quartz-type germania, Pt_{i}, at the global minimum of its migration energy profile; DFT-PBEsol (remark: a rival form or path lies close; not checked against measurements); lowest eigenvalue of the elastic dipole tensor in charge state +2, with the Fermi level at the VBM (positive for lattice expansion): -1.5 eV; elastic dipole tensor, middle principal component, q = +2, E_F at VBM, positive if the defect expands the lattice: 2.0 eV; P_max(q = +2, E_F = E_VBM), largest eigenvalue of the elastic dipole tensor (positive = expansion): 4.9 eV
AlN (aluminum nitride), H_{i}–Sc_{Al} pair, lowest formation energy configuration for each q; DD-r²SCAN (remark: not checked against measurements); lowest eigenvalue of the elastic dipole tensor in charge state -1, with the Fermi level at the VBM (positive for lattice expansion): 8.8 eV; elastic dipole tensor, middle principal component, q = -1, E_F at VBM, positive if the defect expands the lattice: 16.9 eV; P_max(q = -1, E_F = E_VBM), largest eigenvalue of the elastic dipole tensor (positive = expansion): 19.9 eV
Si (silicon), S_{Si}–S_{Si} pair, lowest formation energy configuration for each q; hybrid DFT (HSE06); lowest eigenvalue of the elastic dipole tensor in charge state +2, with the Fermi level at the VBM (positive for lattice expansion): -5.8 eV; elastic dipole tensor, middle principal component, q = +2, E_F at VBM, positive if the defect expands the lattice: -5.8 eV; P_max(q = +2, E_F = E_VBM), largest eigenvalue of the elastic dipole tensor (positive = expansion): 13.7 eV
GaAs (gallium arsenide), Rh_{Ga}, lowest formation energy configuration for each q; DD-r²SCAN; lowest eigenvalue of the elastic dipole tensor in charge state +1, with the Fermi level at the VBM (positive for lattice expansion): -3.7 eV; elastic dipole tensor, middle principal component, q = +1, E_F at VBM, positive if the defect expands the lattice: -2.9 eV; P_max(q = +1, E_F = E_VBM), largest eigenvalue of the elastic dipole tensor (positive = expansion): 3.3 eV
monoclinic HfO2 [P21/c], S on O's site next to Sn on Hf's site, in its lowest form at each charge; DFT (r2SCAN) (remark: not checked against measurements); lowest eigenvalue of the elastic dipole tensor in charge state -2, with the Fermi level at the VBM (positive for lattice expansion): 13.1 eV; elastic dipole tensor, middle principal component, q = -2, E_F at VBM, positive if the defect expands the lattice: 27.4 eV; P_max(q = -2, E_F = E_VBM), largest eigenvalue of the elastic dipole tensor (positive = expansion): 40.3 eV
ZnTe (zinc telluride), Vac_{Zn}–Vac_{Zn} pair, lowest formation energy configuration for each q; DFT (r2SCAN) (remark: not checked against measurements); lowest eigenvalue of the elastic dipole tensor in charge state -2, with the Fermi level at the VBM (positive for lattice expansion): -11.6 eV; elastic dipole tensor, middle principal component, q = -2, E_F at VBM, positive if the defect expands the lattice: -4.1 eV; P_max(q = -2, E_F = E_VBM), largest eigenvalue of the elastic dipole tensor (positive = expansion): -3.4 eV
wurtzite GaN [P63mc], Ca on Ga's site next to interstitial Ga, in its lowest form at each charge; DD-r²SCAN (remark: not checked against measurements); lowest eigenvalue of the elastic dipole tensor in charge state +2, with the Fermi level at the VBM (positive for lattice expansion): 25.2 eV; elastic dipole tensor, middle principal component, q = +2, E_F at VBM, positive if the defect expands the lattice: 27.4 eV; P_max(q = +2, E_F = E_VBM), largest eigenvalue of the elastic dipole tensor (positive = expansion): 29.1 eV
ZnO (zinc oxide), Vac_{O}–In_{Zn} pair, lowest formation energy configuration for each q; DFT (r2SCAN) (remark: the pair may not be bound; not checked against measurements); lowest eigenvalue of the elastic dipole tensor in charge state +3, with the Fermi level at the VBM (positive for lattice expansion): 19.8 eV; elastic dipole tensor, middle principal component, q = +3, E_F at VBM, positive if the defect expands the lattice: 27.3 eV; P_max(q = +3, E_F = E_VBM), largest eigenvalue of the elastic dipole tensor (positive = expansion): 27.3 eV
α-aluminum oxide, Y_{Al}–La_{Al} pair, lowest formation energy configuration for each q; DFT (r2SCAN) (remark: the supercell may bias an open shell's anisotropy; not checked against measurements); lowest eigenvalue of the elastic dipole tensor in charge state +2, with the Fermi level at the VBM (positive for lattice expansion): 42.4 eV; elastic dipole tensor, middle principal component, q = +2, E_F at VBM, positive if the defect expands the lattice: 50.1 eV; P_max(q = +2, E_F = E_VBM), largest eigenvalue of the elastic dipole tensor (positive = expansion): 54.2 eV
rock-salt TaC [Fm-3m], Zr on Ta's site next to a vacancy of Ta, in the lowest form on its migration path; DFT (r2SCAN) (remark: a rival form or path lies close; not checked against measurements); algebraically smallest eigenvalue of P_ij, the elastic dipole tensor (positive if the crystal expands): 1.0 eV; middle principal value of the elastic dipole tensor P_ij (positive = expands the crystal): 2.1 eV; largest principal value of the elastic dipole tensor (positive for lattice expansion): 2.1 eV
α-beryllium oxide, Au_{i}, at the global minimum of its migration energy profile; DFT (r2SCAN) (remark: a rival form or path lies close; not checked against measurements); lowest eigenvalue of the elastic dipole tensor in charge state +1, with the Fermi level at the VBM (positive for lattice expansion): 28.0 eV; elastic dipole tensor, middle principal component, q = +1, E_F at VBM, positive if the defect expands the lattice: 36.4 eV; P_max(q = +1, E_F = E_VBM), largest eigenvalue of the elastic dipole tensor (positive = expansion): 43.4 eV
C-type yttria, O_{i}–Hf_{Y} pair, lowest formation energy configuration for each q; DD-r²SCAN (remark: not checked against measurements); lowest eigenvalue of the elastic dipole tensor in charge state +1, with the Fermi level at the VBM (positive for lattice expansion): -6.9 eV; elastic dipole tensor, middle principal component, q = +1, E_F at VBM, positive if the defect expands the lattice: 0.7 eV; P_max(q = +1, E_F = E_VBM), largest eigenvalue of the elastic dipole tensor (positive = expansion): 5.1 eV
Ge (germanium), Ga_{Ge}–As_{Ge} pair, lowest formation energy configuration for each q; hybrid DFT (HSE06); lowest principal value of the force dipole tensor at defect charge q = 0 (positive when it dilates the crystal): 0.5 eV; intermediate eigenvalue of the elastic dipole tensor in charge state 0 (positive for lattice expansion): 0.8 eV; elastic dipole tensor, max. principal value (q = 0, > 0 for expansion): 0.8 eV
ordered Hf0.5Zr0.5O2 [#7], C_{O}–C_{O} pair, ordered alloy, ground-state structure in each charge state; hybrid DFT (HSE06) (remark: not checked against measurements); lowest eigenvalue of the elastic dipole tensor in charge state +2, with the Fermi level at the VBM (positive for lattice expansion): 4.0 eV; elastic dipole tensor, middle principal component, q = +2, E_F at VBM, positive if the defect expands the lattice: 6.5 eV; P_max(q = +2, E_F = E_VBM), largest eigenvalue of the elastic dipole tensor (positive = expansion): 20.4 eV
cubic BAs [F-43m], As on B's site next to As on B's site, in its lowest form at each charge; HSEsol (remark: not checked against measurements); lowest principal value of the force dipole tensor at defect charge q = 0 (positive when it dilates the crystal): 21.6 eV; intermediate eigenvalue of the elastic dipole tensor in charge state 0 (positive for lattice expansion): 31.2 eV; elastic dipole tensor, max. principal value (q = 0, > 0 for expansion): 37.9 eV
bixbyite indium(III) oxide, Sn_{In}–C_{O} pair, lowest formation energy configuration for each q; DD-r²SCAN (remark: the pair may not be bound; the supercell may bias an open shell's anisotropy; not checked against measurements); lowest eigenvalue of the elastic dipole tensor in charge state +2, with the Fermi level at the VBM (positive for lattice expansion): -2.2 eV; elastic dipole tensor, middle principal component, q = +2, E_F at VBM, positive if the defect expands the lattice: 5.7 eV; P_max(q = +2, E_F = E_VBM), largest eigenvalue of the elastic dipole tensor (positive = expansion): 12.2 eV
cubic boron nitride, Vac_{B}–Si_{B} pair, lowest formation energy configuration for each q; hybrid DFT (HSE06) (remark: not checked against measurements); lowest eigenvalue of the elastic dipole tensor in charge state -2, with the Fermi level at the VBM (positive for lattice expansion): 17.1 eV; elastic dipole tensor, middle principal component, q = -2, E_F at VBM, positive if the defect expands the lattice: 24.3 eV; P_max(q = -2, E_F = E_VBM), largest eigenvalue of the elastic dipole tensor (positive = expansion): 27.4 eV
alpha-quartz silica, S_{O}–S_{O} pair, lowest formation energy configuration for each q; DD-r²SCAN (remark: not checked against measurements); lowest principal value of the force dipole tensor at defect charge q = 0 (positive when it dilates the crystal): 5.0 eV; intermediate eigenvalue of the elastic dipole tensor in charge state 0 (positive for lattice expansion): 8.0 eV; elastic dipole tensor, max. principal value (q = 0, > 0 for expansion): 14.1 eV
HfSiO4 (hafnium silicate) [#141], As_{i}, at the global minimum of its migration energy profile; DFT (r2SCAN) (remark: a rival form or path lies close; not checked against measurements); lowest eigenvalue of the elastic dipole tensor in charge state +3, with the Fermi level at the VBM (positive for lattice expansion): 13.3 eV; elastic dipole tensor, middle principal component, q = +3, E_F at VBM, positive if the defect expands the lattice: 26.0 eV; P_max(q = +3, E_F = E_VBM), largest eigenvalue of the elastic dipole tensor (positive = expansion): 32.5 eV
C (carbon) [#227], O_{C}–Mg_{C} pair, lowest formation energy configuration for each q; DFT (r2SCAN); lowest eigenvalue of the elastic dipole tensor in charge state -1, with the Fermi level at the VBM (positive for lattice expansion): 23.1 eV; elastic dipole tensor, middle principal component, q = -1, E_F at VBM, positive if the defect expands the lattice: 30.3 eV; P_max(q = -1, E_F = E_VBM), largest eigenvalue of the elastic dipole tensor (positive = expansion): 52.3 eV
AlAs (aluminum arsenide), Vac_{Al}–Te_{As} pair, lowest formation energy configuration for each q; DD-r²SCAN (remark: not checked against measurements); lowest eigenvalue of the elastic dipole tensor in charge state -1, with the Fermi level at the VBM (positive for lattice expansion): -3.2 eV; elastic dipole tensor, middle principal component, q = -1, E_F at VBM, positive if the defect expands the lattice: 1.1 eV; P_max(q = -1, E_F = E_VBM), largest eigenvalue of the elastic dipole tensor (positive = expansion): 2.6 eV
A-lanthana, Vac_{O}–Y_{La} pair, lowest formation energy configuration for each q; hybrid DFT (HSE06) (remark: not checked against measurements); lowest eigenvalue of the elastic dipole tensor in charge state +2, with the Fermi level at the VBM (positive for lattice expansion): -4.8 eV; elastic dipole tensor, middle principal component, q = +2, E_F at VBM, positive if the defect expands the lattice: -4.8 eV; P_max(q = +2, E_F = E_VBM), largest eigenvalue of the elastic dipole tensor (positive = expansion): 0.5 eV
CdTe (cadmium telluride), Vac_{Cd}–F_{Te} pair, lowest formation energy configuration for each q; DD-r²SCAN (remark: not checked against measurements); lowest eigenvalue of the elastic dipole tensor in charge state -1, with the Fermi level at the VBM (positive for lattice expansion): -10.4 eV; elastic dipole tensor, middle principal component, q = -1, E_F at VBM, positive if the defect expands the lattice: -6.4 eV; P_max(q = -1, E_F = E_VBM), largest eigenvalue of the elastic dipole tensor (positive = expansion): -5.9 eV
4H-silicon carbide, vanadium substituting for Si adjacent to a Si-on-C antisite defect, lowest formation energy configuration for each q; hybrid DFT (HSE06) (remark: not checked against measurements); lowest eigenvalue of the elastic dipole tensor in charge state -1, with the Fermi level at the VBM (positive for lattice expansion): 20.3 eV; elastic dipole tensor, middle principal component, q = -1, E_F at VBM, positive if the defect expands the lattice: 29.6 eV; P_max(q = -1, E_F = E_VBM), largest eigenvalue of the elastic dipole tensor (positive = expansion): 29.6 eV